Formula, Case, Functional, Remark, Coating-induced spin moment change of the ferromagnetic slab [μB per molecule]
bare Co(0001), "ordered monolayer of the phosphonic acid C6H7O3P (R-PO(OH)2 → RPO3* + H2, R = phenyl), 4.76 molecules per nm², 2 per cell", optB88-vdW on rev-vdW-DF2 geometries, not checked against measurements; uncertain by about 0.2 μB, 0.5